Calculated properties

We ran DFT (r2SCAN) on tetragonal ScCoNiP2 (scandium cobalt nickel phosphide) (I-4m2) and found that its zz component of the P electric-field-gradient tensor in its principal axis system is 4.79 ×10²¹ V/m² and its (V_xx − V_yy)/V_zz at the P site is 0.19.
We ran DFT (r2SCAN) on Sr5In2 (Ibam) and found that its calculated energy band gap is 0.00 eV.
We ran DFT (r2SCAN) on trigonal SnBaTeO6 (P-31c) and found that its bulk modulus K is 94 GPa.
When rhombohedral Pb4CdF10 (lead cadmium fluoride) (R-3m) is calculated with DFT (r2SCAN), the effective mass of electrons is 1.30 m₀.
We ran DFT (r2SCAN) on tetragonal Ca2Rh4Sn3Ge (calcium rhodium tin germanide) (P-4m2) and found that its imaginary part of the interband dielectric function at 3 eV is 7.3 and its imaginary part of the interband dielectric function at 5 eV is 5.7.
We ran DFT (r2SCAN) on tetragonal Ni2YLa2B2N3 (I4/mmm) and found that its bulk modulus K is 158 GPa.
When trigonal La3Rh4Bi2Sb2 (lanthanum rhodium bismuth antimonide) (P-3m1) is calculated with DFT (r2SCAN), the C_abs/V of a small sphere in water (400–700 nm) is 16 μm²/μm³ and the C_abs/V of a small sphere in water (700–1350 nm) is 5.5 μm²/μm³.
We ran r²SCAN+rVV10 on rhombohedral Cs3Ce3PuSe8 (cesium cerium plutonium selenide) (R-3m) and found that its calculated energy band gap is 0.00 eV.
We ran DFT (r2SCAN) on trigonal K2SeF6 (P-3m1) and found that its n-type DOS effective mass is 3.2 m₀, its N_c at 300 K is 1.4e+20 cm⁻³, its splitting between the lowest and second-lowest conduction bands is 0.83 eV, its m_h* is 5.0 m₀, its hole density-of-states effective mass is 9.6 m₀ and its N_V (300 K) is 7.4e+20 cm⁻³.
When trigonal NaYCoCl6 (sodium yttrium cobalt chloride) (P-31c) is calculated with r²SCAN+U+rVV10, the Y 4d PDOS per atom integrated over occupied states is 1.6, the Co 3d PDOS per atom integrated over occupied states is 7.2, the cobalt 3d band centre (filled states only, valence band top at zero) is -2.61 eV, the Cl 3p PDOS per atom integrated over occupied states is 5.5 and the chlorine 3p band centre (filled states only, valence band top at zero) is -1.51 eV.
When NbMnAu2 (P4/mmm) is calculated with DFT (r2SCAN), the ħω_p is 5.12 eV, the rms electron group velocity at E_F is 5.55 ×10⁵ m/s, the bulk resistivity × electron mean free path is 11.3 ×10⁻¹⁶ Ω m², the lowest plasma frequency ω_p is 2.79 eV, the highest plasma frequency ω_p in any direction is 5.96 eV and the ρλ product along the best axis is 8.57 ×10⁻¹⁶ Ω m².
When tetragonal Ag5AlF8 (silver aluminum fluoride) (I-4) is calculated with DFT (r2SCAN), the n-type DOS effective mass is 0.55 m₀, the N_c at 300 K is 1e+19 cm⁻³, the splitting between the lowest and second-lowest conduction bands is 3.33 eV, the m_h* is 14 m₀, the hole density-of-states effective mass is 11 m₀ and the N_V (300 K) is 9.7e+20 cm⁻³.